Computed values

Formula  Symmetry  Functional  Frequency of the lowest Γ-point optical mode (negative values denote imaginary frequencies) [cm⁻¹]
Zr4PtCu  I422  GGA-PBEsol  105.0
Fe1 Ir2 Pd1  R3̄m  GGA-PBEsol  69.83
Ge2 Pd3 Si1 Ti3  P6̄2m  SevenNet-l3i5 (machine-learned potential)  80.98
Co1 Ni2 Pd1  P4/mmm  PET-OMat-S (machine-learned potential)  116.4
GaAlNP  P3m1  PET-OMat-S (machine-learned potential)  107.5
Ca1 O2 Zn1  Pnma  DFT-LDA  86.38
In2 Rh1  P6̄2m  GGA-PBEsol  80.90
Ti5 V7  P3̄m1  PET-OMat-S (machine-learned potential)  43.74